DFT results

formula; system; functional; remark; result
reduced-density amorphous InGaZnO4 (ρ = 5.24 g cm⁻³); "In atom (with a share of the trapped electrons; neighbours O at 2.08, 2.21 and 2.25 Å; nearest metal Zn at 2.66 Å; 2.96 Å from the defect) at interstitial H (charge -1; as a hydroxyl; nearest metals Ga at 2.5 Å, In at 2.6 Å, In at 2.9 Å, Ga at 2.9 Å and In at 3.0 Å)"; LAK on r²SCAN geometries; "such values missed their lab check, which had only other elements; a learned potential made the glass; metals trap two of the electrons, and in HSE06 such forms are almost never as stable as charge +1; includes a lasting rearrangement of the glass"; "C_Q (e²qQ/h) of ¹¹⁵In -444 MHz; η (EFG) 0.23"
amorphous In-Ga-Zn oxide (In:Ga:Zn = 4:1:1); "In atom (with a share of the trapped electrons; neighbours O at 2.12, 2.16, 2.22 and 2.35 Å; nearest metal In at 2.86 Å; 1.89 Å from the defect) at an O vacancy (charge 0; the missing O was bonded to 3 In; nearest metals In at 1.5 Å, In at 1.9 Å, In at 2.9 Å, In at 3.5 Å and In at 3.7 Å)"; HSE06 on r²SCAN geometries; "such values missed their lab check, which had only other elements; a learned potential made the glass; the structure isn't a minimum in HSE06"; "C_Q (e²qQ/h) of ¹¹⁵In 308 MHz; η (EFG) 0.44"
amorphous multicomponent oxide with In, Ga and Zn cations in a mole ratio of 10:1:1; "In atom (with a share of the trapped electrons; neighbours O at 2.12, 2.13, 2.15 and 2.35 Å; nearest metal Zn at 3.00 Å; 2.68 Å from the defect) at interstitial H (charge -1; as a hydroxyl; nearest metals In at 2.6 Å, In at 2.7 Å, In at 2.7 Å, In at 2.8 Å and In at 2.9 Å)"; LAK on r²SCAN geometries; "such values missed their lab check, which had only other elements; a learned potential made the glass; it may ionize in a larger cell; metals trap two of the electrons, and in HSE06 such forms are almost never as stable as charge +1"; "C_Q (e²qQ/h) of ¹¹⁵In 138 MHz; η (EFG) 0.51"
amorphous multicomponent oxide with In, Ga and Zn cations in a mole ratio of 2:1:1; "In atom (neighbours O at 2.10, 2.15, 2.19, 2.38 and 2.56 Å; H at 1.90 Å; nearest metal In at 3.02 Å; 1.9 Å from the defect) at interstitial H (charge -1; as H on metal; nearest metals In at 1.9 Å, In at 2.0 Å, Ga at 3.2 Å, Ga at 3.3 Å and In at 3.3 Å)"; LAK on r²SCAN geometries; "such values missed their lab check, which had only other elements; a learned potential made the glass; usually not the lowest form at this charge"; "C_Q (e²qQ/h) of ¹¹⁵In -242 MHz; η (EFG) 0.49"
amorphous multicomponent oxide with In, Ga and Zn cations in a mole ratio of 2:2:1; In atom (bonded to 6 O at 2.16 to 2.30 Å), defect-free, quenched sample 5; LAK on r²SCAN geometries; "such values missed their lab check, which had only other elements; a learned potential made the glass"; C_Q (e²qQ/h) of ¹¹⁵In -131 MHz
amorphous In-Ga-Zn oxide (In:Ga:Zn = 3:1:1); "In atom (bonded to 5 O and 1 H; to 6 O without the defect; 2.22 Å from the defect) at an O vacancy holding one H (charge +1; as H on metal; the missing O was bonded to 3 In; nearest metals In at 2.0 Å, In at 2.1 Å, In at 2.2 Å, In at 3.2 Å and Ga at 3.6 Å)"; LAK on r²SCAN geometries; "such values missed their lab check, which had only other elements; a learned potential made the glass"; C_Q (e²qQ/h) of ¹¹⁵In -340 MHz
In2O3 with an amorphous structure; In atom (bonded to 6 O at 2.04 to 2.41 Å), defect-free, quenched sample 1; LAK on r²SCAN geometries; "such values missed their lab check, which had only other elements; a learned potential made the glass"; C_Q (e²qQ/h) of ¹¹⁵In -281 MHz
a-InZnO (In:Zn = 1:1); "In atom (neighbours O at 2.07, 2.14, 2.20 and 2.21 Å; H at 1.81 Å; nearest metal Zn at 2.94 Å; 1.81 Å from the defect) at interstitial H (charge -1; as H on metal; nearest metals In at 1.8 Å, Zn at 2.3 Å, Zn at 2.6 Å, Zn at 2.7 Å and In at 3.2 Å)"; LAK on r²SCAN geometries; "such values missed their lab check, which had only other elements; a learned potential made the glass; usually not the lowest form at this charge"; "C_Q (e²qQ/h) of ¹¹⁵In 413 MHz; η (EFG) 0.28"